Simulation summary

Crystal, Space group, Functional, CIE 1976 lightness, a*, b* (CIELAB color), Chroma C*
Pd2AgSn8, C2/m, DFT (r2SCAN), 87, 1, 1, 1
MgZr4Zn, "P4/mmm, tetragonal", DFT (r2SCAN), 80, 3, -1, 3
ScPt5Sb, "P4/mmm, tetragonal", DFT (r2SCAN), 85, -3, 2, 3
Sr2Ni3CuSb4, "P-4m2, tetragonal", DFT (r2SCAN), 63, 7, -5, 9
LaGaAl2, "Ama2, orthorhombic", DFT (r2SCAN), 83, 1, 2, 2
RhPt, "Pmmn, orthorhombic", DFT (r2SCAN), 92, -1, 3, 3
Ca2MgPt3Ge4, "P-4m2, tetragonal", DFT (r2SCAN), 78, 0.00, 20, 20
ScMgAl2, "Cmcm, orthorhombic", DFT (r2SCAN), 81, 0.00, 1, 1
Mg3Ni2Ir3B, "P-62m, hexagonal", DFT (r2SCAN), 78, 0.00, 2, 2
Sr2AgAuP2, P-6m2, DFT (r2SCAN), 72, -7, -3, 8
MoRhIr2, Ama2, DFT (r2SCAN), 84, 0.00, -2, 2
Ba3Rh4Si16, "I4/mmm, tetragonal", DFT (r2SCAN), 76, 3, 1, 3
Mg2ZnIn, I4/mmm, DFT (r2SCAN), 92, -3, -3, 4
Ti3Co2In, "P4/mmm, tetragonal", DFT (r2SCAN), 76, -1, -2, 3
Er2Cu2In, "P4/mbm, tetragonal", DFT (r2SCAN), 76, 8, 3, 9
Ca2Ag3Zn, Cm, DFT (r2SCAN), 89, -2, 2, 2
BaAu4Al, "C2/m, monoclinic", DFT (r2SCAN), 81, -1, 3, 3
IrAuZn2, "P4/mmm, tetragonal", DFT (r2SCAN), 82, -1, 11, 11
La2Ir4GeP3, "P-4m2, tetragonal", DFT (r2SCAN), 71, 2, 2, 3
La2Ni, "P-62m, hexagonal", DFT (r2SCAN), 81, -2, 3, 4
Ni3ZnC, Pm-3m, DFT (r2SCAN), 75, -2, 8, 8
CaAg4In, "F-43m, cubic", DFT (r2SCAN), 89, -3, 6, 7
PuTe, "Fm-3m, cubic", r²SCAN+rVV10, 54, 7, -1, 7
La3Au2As4, C2/m, r²SCAN+rVV10, 72, 1, -1, 1
TiNbPd14, P4/mmm, DFT (r2SCAN), 85, 1, 2, 2
CaYNi4Sn2, "P-6m2, hexagonal", DFT (r2SCAN), 74, 2, 2, 3
VCr2Fe, "F-43m, cubic", DFT (r2SCAN), 79, -2, 1, 2
Mg2Pd3Sb2, R3m, DFT (r2SCAN), 65, -8, -12, 14
Mg8CuAu2, "C2/m, monoclinic", DFT (r2SCAN), 92, -1, 5, 5
La3Pd3Au2, P-62m, DFT (r2SCAN), 69, 1, -2, 2
Sr2Pd4Ge3As, "P-4m2, tetragonal", DFT (r2SCAN), 83, -3, 21, 22
Ba5Zn4In, "P4/mmm, tetragonal", DFT (r2SCAN), 83, -3, -2, 4